DFT results

[r2SCAN+rVV10//rev-vdW-DF2] reaction Ru(chd)(CO)3* → Ru(cyclo[CH2CHCHCHCHCH])(CO)3* + H* on Ru(10-11), chd: 1,3-cyclohexadiene (remark: the same calculation in rev-vdW-DF2 missed its lab check): Ea from the adsorbed reactant = 0.31 eV, transition-state level on the energy profile, with the gas-phase reactant as zero = -4.91 eV
[optB88-vdW//rev-vdW-DF2] elementary step *HBr → *Br + *H on Mo(110) (remark: the same calculation in rev-vdW-DF2 missed its lab check; the saddle is mainly another motion than the bond's breaking): Ea from the adsorbed reactant = 0.06 eV, transition-state level on the energy profile, with the gas-phase reactant as zero = -0.45 eV